Calculated properties

Formula, Symmetry, Case, Functional, Remark, Result
"amorphous Si3N4, surface groups: 4.3 NH2/nm² + 4.3 NH/nm²", -, "reaction [C5H9O2]* + MoCl5 → Cl* + [C5H9O2]MoCl4 at a full inhibitor layer of pivalic acid (bound by tBuCOOH + NH2* → C5H9O2* + NH3; 3.4 per nm²), 1.16 nm² supercell, gas pressure 10 Pa", transition-state theory on HSE06-D3(BJ)//r2SCAN+rVV10, "not checked against measurements; from a constrained structure, not a true saddle; its edge-sharing tetrahedra may be unusually reactive; its electronic state is in doubt; one patch of a glass that a learned potential made; the slab has a lower form; with estimated vibrations", "Arrhenius activation energy at 400 °C, relative to the adsorbed state 5.54 eV; log10 k_fwd (k_fwd in s⁻¹, adsorbed reactant) at 400 °C -30.8"
the reaction Ni(CH3N(CH2)CH2CH(CH3)O)* → Ni* + CH3N(CH2)CH2CH(CH3)O* on Ni-terminated δ-Ni2Si(100) (axes b < a < c), -, -, rev-vdW-DF2, "the barrier may be too low, as DFT didn't follow the whole path; DFT didn't follow the whole path", "breaking Ni-N bond distance at the TS 3.00 Å; imaginary frequency of the transition state (magnitude, rigid slab) 127 1/cm; Bader charge on the adsorbate in the transition state (net) -0.87 e; zero-point energy contribution to the forward activation barrier -0.11 eV"
gas-phase dissociative electron attachment e⁻ + Ge(allyl)Cl3 → GeCl3⁻ + allyl, -, -, r2SCAN-D4//ωB97X-D3(BJ), not checked against measurements, thermochemical threshold E_th(0 K) -1.39 eV
the gas-phase reaction Nb(OEt)5 + NH3 → Nb(NH2)(OEt)4 + EtOH, -, -, ωB97M-V//PBE0-D3(BJ), not checked against measurements; the saddle lies below the separated products; the barrier from the reactants' complex may be much higher, "enthalpy of activation at 298 K (one step, relative to separated reactants) 17.5 kJ mol⁻¹; one-step Gibbs free energy barrier at 298 K and 1 bar relative to the separated reactants 67 kJ mol⁻¹; one-step Gibbs free energy barrier at 500 K and 1 bar relative to the separated reactants 100 kJ mol⁻¹; one-step Gibbs free energy barrier at 700 K and 1 bar relative to the separated reactants 133 kJ mol⁻¹"
an adatom of Al on free-standing monolayer 1T-PtSe2, -, -, HSE06, depends on the cell's size; the same atoms are lower as another defect; a hybrid suits the metal reservoir poorly; not checked against measurements, formation enthalpy of the neutral defect with respect to fcc Al 1.07 eV
pristine RuAl(110), -, "Si atom (in Cl2Si; bonded to 2 Cl, and to Ru of the surface) of reacted SiCl4 (split into Cl2Si (on Ru) and 2 × Cl (on Al and Ru)), adsorption density 1.00 nm⁻²", RPBE ΔSCF on r2SCAN+rVV10 geometries, "its lab check passed, but had no case like this; other products may be lower", Si 2p3/2 core-electron binding energy (CEBE) from E_F on a scale anchored to one measured line 100.67 eV
gas-phase ion-pair formation e⁻ + Et2S → CH3CH2SCH2⁺ + CH3⁻ + e⁻, -, parent molecule: diethyl sulfide, B2GP-PLYP-D3(BJ)//ωB97X-D3(BJ), not checked against measurements, thermochemical threshold E_th(0 K) 10.21 eV
amorphous SiO2 with 4.1 OH per nm², -, "reaction [CH3O3S]* + HfCl4 → Cl* + [CH3O3S]HfCl3 at a full inhibitor layer of methanesulfonic acid (bound by MeSO3H + OH* → CH3SO3* + H2O; 3.4 per nm²), less one molecule per cell,, 1.45 nm² cell, gas at 10 Pa", transition-state theory on optB88-vdW//r2SCAN+rVV10, not checked against measurements; an unconfirmed saddle; one patch of a glass that a learned potential made; the slab has a lower form; with estimated vibrations, "log10 k_fwd (k_fwd in s⁻¹, adsorbed reactant) at 250 °C 2.5"
"aqueous conversion of [Bi(C2H3N3)(H2O)7]³⁺ (square antiprismatic, singlet, ligand bound by 1 ring N, protonated at ring N) to [Bi(C2H3N3)(H2O)8]³⁺ (capped square antiprismatic, singlet, ligand bound by 1 ring N, protonated at ring N)", -, "balanced by liquid water; ligand, in any protonation state: 1,2,4-triazole", ωB97M-V/SMD//B3LYP-D4 with no outer waters, not checked against measurements, standard-state Gibbs free energy change (25 °C) 14.3 kJ mol⁻¹
2H-WSe2, "P63/mmc, #194", Na(W) defect, r2SCAN+rVV10 with HSE06 band edges, such peaks were too low in GaN, luminescence peak if a centre of charge -2 captures a hole radiatively 0.88 eV
a-InGaZnO4 cooled at a rate of 3 × 10¹² K/s, -, "O atom (bonded to 2 In and 1 Zn; 3.64 Å from the defect) at an O vacancy (charge +2; the missing O was bonded to 2 Ga and 1 Zn; nearest metals Ga at 1.9 Å, Ga at 2.0 Å, Zn at 2.7 Å, Zn at 2.8 Å and Zn at 3.2 Å)", r2SCAN, "not checked against measurements; a learned potential made the glass; without the cell's charged background, about 0.2 eV higher per unit of positive charge; with the core hole its sign may differ", initial-state O 1s core-level shift (CLS) from the mean O binding energy in the defect-free film -0.30 eV; initial-state O 1s core-level binding energy shift relative to the same atom in the defect-free structure 0.36 eV
"rearranged fluorinated (110)-oriented rutile TiO2 surface with terminal and bridging F species, after adsorption of 1.7 × 10¹⁴ HF molecules/cm²", -, "removal of one surface atom as TiF4(g), periodic surface cell, 1.15 nm² in area", r2SCAN+rVV10, "not checked against measurements; a rebuilt layer, which a real surface needn't reach; an upper bound; sensitive to the slab's thickness", "lowest-energy removal cost among the sites examined, any ligands taken off the surface 2.68 eV"